Crystal; Space group; Method; Remark; Formation enthalpy [eV atom⁻¹]
ordered Ba0.5Sr0.5AgO4; P1; LAK; doubtful: it includes the strain energy of another functional's geometry; -1.12
Cu3Zn4; I4/mmm; PET-OMat-S (machine-learned potential); -; -0.05
FeGeSm; P4/nmm; DFT (PBEsol); -; -0.47
CuIn3S2Sb2; P-4m2; SG4; -; -0.14